Calculated properties

compound; system; functional; remark; result
free-standing (011) slab of nonpolar orthorhombic (Pbcn) HfO2 with 3 cation layers; hkl relative to a 4.9 Å × 5.7 Å × 5.2 Å cell, unpassivated; HSE06 on r2SCAN+rVV10 geometries; "this method missed its lab check; it may have no barrier to the lower form; only metastable; the k-mesh can miss a band edge"; "IP (bulk VBM, higher-vacuum-level side) 7.87 eV; IP (bulk VBM, lower-vacuum-level side) 7.72 eV"
2D TaOClBr (NbOI2 prototype), Cl top / Br bottom; with no polar displacement, on the polar form's lattice; LDA; "not checked against measurements; it has no polar well"; E_rel (reference: polar structure) 0.01 meV per 8-atom cell
oxygen vacancy (V_O) in the vicinity of the HfSiO4/Si(001) interface; HfSiO4/Si(001) interface 1 (upper Si face), 4.0 Å into the a-HfSiO4, site coordinated by 2 Hf and 1 Si; r2SCAN; "one site in one model; the same calculation in HSE06 missed its lab check"; thermodynamic charge-state transition energy (+1/0) from the top of the silicon valence band 0.64 eV
vapor-phase conversion of ReCl5 and CH3 into ReCl4 and CH3Cl by an abstraction mechanism; -; ωB97X-D3(BJ); -; "r(Re–Cl) of the reacting bond in the first reactant 2.29 Å; MBO(Re–Cl) for the reacting bond in the first reactant 1.04; Hirshfeld stockholder charge of the first reactant's rhenium atom 0.46 e"
IrO(hfac) species adsorbed on a (100)-oriented iridium surface; hfac: hexafluoroacetylacetonate; rev-vdW-DF2; -; "shortest Ir(adsorbate)–Ir(surface) bond length 2.54 Å; minimum bond length from adsorbed-species oxygen to surface iridium 1.96 Å; minimum bond length from adsorbed-species carbon to surface iridium 2.13 Å; d_max(Ir-O) within the adsorbate 2.12 Å; d_max(O-C) within the adsorbate 1.40 Å; max. C-C bond length (adsorbate) 1.54 Å"
CoSi2-on-CoSi2(110) thermal ALD (Co/Si-terminated starting surface, Co2(CO)8 pulse then Si2H6 pulse); doses: 10 Pa for 2 s then 100 Pa for 10 s, with 5 s purges; a mean-field microkinetic model on optB88-vdW//rev-vdW-DF2 (worse than guessing on published processes); "this model missed its lab check; growth from the precursor alone may be false; the model has no sink for the precursor's carbon, so any that stays limits growth; self-limited growth, with solid C favoured; the amount may depend on the film's assumed reach"; "net areal density of Co atoms added per cycle at 100 °C 29 atoms/nm²; net areal density of Si atoms added per cycle at 100 °C 57 atoms/nm²"
amorphous Ga-Zn oxide (Ga:Zn = 1:1); "H atom (neighbours Zn at 1.58 Å (which has 3 O), Ga at 1.79 Å (4 O); nearest O at 2.34 and 2.59 Å) at an O vacancy holding one H (charge 0; as H on metal; the missing O was bonded to 1 Ga and 3 Zn; nearest metals Zn at 1.8 Å, Ga at 1.9 Å, Zn at 1.9 Å, Zn at 2.0 Å and Zn at 3.7 Å)"; r2SCAN; "not checked against measurements; a learned potential made the glass; it may ionize in a larger cell; this form is never the stable one in HSE06"; "¹H isotropic hyperfine parameter a 97 MHz; weakest principal hyperfine coupling to the hydrogen-1 nucleus 92.0 MHz; ¹H A-tensor principal value (middle by absolute value) 93.0 MHz; principal value of A(¹H) with the largest magnitude 106 MHz"
Nb atom inserted into amorphous InGaZnO4; charge +5, Fermi level at the gap centre, ⟨lowest-energy site⟩ averaged over the simulation cells; r2SCAN; "not checked against measurements; a learned potential made the glass"; "heat of solution relative to bulk Nb -6.51 eV; solution energy (atomic Nb reference) -12.93 eV"